Simulation summary

* a-Si3N4 with an areal density of 4.3 per nm² for NH2 and 4.3 per nm² for NH, reaction C3H4F3S* → C3H3F3 + S* + H* at a full inhibitor layer of CF3C2H4SH (bound by CF3C2H4SH + NH2* → C3H4SF3* + NH3; 3.4 per nm²), slab cell with a surface area of 1.16 nm²: rev-vdW-DF2//r²SCAN+rVV10 (remark: r2SCAN+rVV10 missed its lab check on layers' densities and losses; its edge-sharing tetrahedra may be unusually reactive; one patch of a glass that a learned potential made; the slab has a lower form) activation barrier 1.86 eV, reaction energy with products adsorbed 1.03 eV, reaction energy ΔE, products fully separated 1.46 eV, ΔE_des (gaseous product) 0.42 eV
* amorphous SiO2 surface with an OH density of 4.1 nm⁻², etch step (*O)2SiF2 + HF(g) → (*O)SiF3 + *OH (HF breaking the Si-O back bond), site with one Si atom initially bonded to two F (1.58, 1.58 Å) and two O (1.59, 1.61 Å), 1.45 nm² surface cell: r²SCAN+rVV10 (remark: this method missed its lab check on barriers; one patch of a glass that a learned potential made; one site of one small amorphous model; the surface is metastable, as it has a lower form) activation barrier relative to the adsorbed state 0.81 eV, ΔE_TS (relative to the separated reactants) 0.42 eV, backward reaction barrier 0.75 eV, overall barrier (largest rise from any state to a later one) 0.81 eV